Calculations on V6CrSi in Pm-3, #200 with r2SCAN yield a 400–700 nm absorption cross section per volume of a sphere in water in the small-particle limit of 11 μm²/μm³ and a 700–1350 nm absorption cross section per volume of a sphere in water in the small-particle limit of 2.9 μm²/μm³.
Calculations on Cu5Au6Zn in P2/m, #10 with r2SCAN yield a 400–700 nm absorption cross section per volume of a sphere in water in the small-particle limit of 30 μm²/μm³ and a 700–1350 nm absorption cross section per volume of a sphere in water in the small-particle limit of 1.0 μm²/μm³.
With r2SCAN, we obtain for Ru5AlGe4 in P4/mmm, #123 a 400–700 nm absorption cross section per volume of a sphere in water in the small-particle limit of 12 μm²/μm³ and a 700–1350 nm absorption cross section per volume of a sphere in water in the small-particle limit of 8.9 μm²/μm³.
With r²SCAN+rVV10, we obtain for CuTaNbS4 in P3m1 a 400–700 nm absorption cross section per volume of a sphere in water in the small-particle limit of 6.4 μm²/μm³ and a 700–1350 nm absorption cross section per volume of a sphere in water in the small-particle limit of 2.5 μm²/μm³.
With r2SCAN, we obtain for BaNi2Zn in R-3m, #166 a 400–700 nm absorption cross section per volume of a sphere in water in the small-particle limit of 20 μm²/μm³ and a 700–1350 nm absorption cross section per volume of a sphere in water in the small-particle limit of 6.2 μm²/μm³.
Calculations on Mn2Ni9In in P4/mmm, #123 with r2SCAN yield a 400–700 nm absorption cross section per volume of a sphere in water in the small-particle limit of 14 μm²/μm³ and a 700–1350 nm absorption cross section per volume of a sphere in water in the small-particle limit of 4.6 μm²/μm³.
With r2SCAN, we obtain for Ca2Ir3PtGa4 in P-4m2 a 400–700 nm absorption cross section per volume of a sphere in water in the small-particle limit of 17 μm²/μm³ and a 700–1350 nm absorption cross section per volume of a sphere in water in the small-particle limit of 4.9 μm²/μm³.
Calculations on Mg2AgSn in P4/mmm, #123 with r2SCAN yield a 400–700 nm absorption cross section per volume of a sphere in water in the small-particle limit of 10 μm²/μm³ and a 700–1350 nm absorption cross section per volume of a sphere in water in the small-particle limit of 4.5 μm²/μm³.